We ran SOGGA on Pt substituting for Ni in ZrNiSi (P4/nmm) (1 in 8) and found that its density of states within about 0.4 eV of the Fermi energy is 0.586 states/eV per atom.
We ran r2SCAN on a neutral vacant In site (site 3 of 4) in EuAg4In8 (C2/m, no. 12) (26-atom simulation cell) and found that its density of states within about 0.4 eV of the Fermi energy is 0.559 states/eV per atom, its spin polarisation near the Fermi level is 41.79 %, its total spin moment m_s of the cell is 14.03 μ_B and its maximum spin magnetic moment on a single atom is 6.538 μ_B.
When a neutral Al vacancy (site 1 of 2) in UNi2Al3 (Cmmm) (36-atom cell) is calculated with rVV10, the density of states within about 0.4 eV of the Fermi energy is 0.996 states/eV per atom, the total spin moment m_s of the cell is 0.000 μ_B and the maximum spin magnetic moment on a single atom is 1.622 μ_B.
When a neutral vacant Ca site in Ca3Mg2Au3 (P-31m, no. 162) (48-atom simulation cell) is calculated with OFR2, the density of states within about 0.4 eV of the Fermi energy is 0.515 states/eV per atom.
We ran LDA on a Br-for-Te substitution (5-fold site) in Sc3Te4 (Cmmm, no. 65) (substituted fraction x = 1/16) and found that its density of states within about 0.4 eV of the Fermi energy is 0.465 states/eV per atom.
We ran r2SCAN on a sheet of HfVS2Se2 and found that its density of states within about 0.4 eV of the Fermi energy is 0.353 states/eV per atom, its spin polarisation near the Fermi level is 74.15 % and its maximum spin magnetic moment on a single atom is 1.280 μ_B.
When a P-for-As substitution in Hf2Ni9As (P4/mmm, no. 123) (substituted fraction x = 1/4) is calculated with r²SCAN+SOC, the density of states within about 0.4 eV of the Fermi energy is 0.443 states/eV per atom.
We ran LDA on a Ti-for-Ta substitution (site 1 of 2) in Ta4AlB10 (P6/mmm, no. 191) (25% Ti-doped) and found that its density of states within about 0.4 eV of the Fermi energy is 0.211 states/eV per atom.
We ran optB88-vdW on neutral Cu on the Ir site in NbIrCu4 (F-43m, no. 216) (24-atom simulation cell) and found that its density of states within about 0.4 eV of the Fermi energy is 0.437 states/eV per atom.
We ran PBEsol on ordered Sn0.25Ge0.75 (Pmm2, no. 25) and found that its density of states within about 0.4 eV of the Fermi energy is 0.121 states/eV per atom.
When Ge substituting for Ir in B2 IrAl (Pm-3m) (1 in 16) is calculated with BLYP, the density of states within about 0.4 eV of the Fermi energy is 0.269 states/eV per atom.
When SbN2Te2 (P-1, no. 2) is calculated with MS1, the density of states within about 0.4 eV of the Fermi energy is 0.393 states/eV per atom.
When neutral interstitial Si in HfCoSi (Pnma, no. 62) (24-atom simulation cell) is calculated with LDA, the density of states within about 0.4 eV of the Fermi energy is 0.523 states/eV per atom.
When LaCrFeP2 (I-4m2, no. 119) is calculated with PBEsol, the density of states within about 0.4 eV of the Fermi energy is 0.775 states/eV per atom, the spin polarisation near the Fermi level is -13.98 % and the maximum spin magnetic moment on a single atom is 1.438 μ_B.
When Nb3Te2Se4 (P1, no. 1) is calculated with r²SCAN+D3(BJ), the density of states within about 0.4 eV of the Fermi energy is 0.730 states/eV per atom and the ΔH_mix relative to NbSe2 (R3m) and NbTe2 (R3m) is 8.439 meV atom⁻¹.
When a neutral vacant N site (site 2 of 2) in Ta5C2N3 (P-6m2, no. 187) (40-atom simulation cell) is calculated with PBEsol, the density of states within about 0.4 eV of the Fermi energy is 0.401 states/eV per atom.